1. TaV3Cu4 (space group Pmm2): PET-OMat-S (machine-learned potential) formation energy 0.10 eV/atom
2. Hf2MnIr2NiAl2 (space group P-4m2): PET-OMat-S (machine-learned potential) formation energy -0.76 eV/atom
3. La3Rh4Si4 (space group Immm, #71): BEEF-vdW formation energy -1.01 eV/atom
4. NiAg2CuAl4 (space group P3m1): TPSS (remark: doubtful: it includes the strain energy of another functional's geometry) formation energy -0.17 eV/atom
5. Ga5Al3Te3Se5 (space group P3m1, #156): r2SCAN+D3(BJ) formation energy -0.59 eV/atom
6. MgB2Se4 (space group I4/m, #87): DFT-r2SCAN formation energy -0.45 eV/atom
7. LaAuCu2 (space group Amm2, #38): BLYP formation energy -0.44 eV/atom
8. BeAg2SiTeSe3 (space group P1, #1): DFT-PBEsol formation energy -0.30 eV/atom
9. PbCd4SSe4 (space group R3m): MACE-MPA-0 (machine-learned potential) formation energy -0.49 eV/atom
10. KBaHgSb (space group P-43m, #215): DFT-r2SCAN formation energy -0.81 eV/atom
11. Ta2W2S7Te (space group P3m1, #156): rev-vdW-DF2 formation energy -0.92 eV/atom
12. Be2ZnSe3 (space group Cc, #9): DFT-PBEsol formation energy -0.74 eV/atom
13. GaB2N2P (space group Fmm2, #42): r2SCAN+rVV10 formation energy -0.53 eV/atom
14. BaSrAg2PSb (space group Imm2, #44): SevenNet-0 (machine-learned potential) formation energy -0.75 eV/atom
15. MoCr2InB4 (space group Pmmm, #47): RPA@r2SCAN formation energy -0.25 eV/atom
16. TiSn2NbSe8 (space group P3m1): HSE06+D3(BJ) formation energy -0.73 eV/atom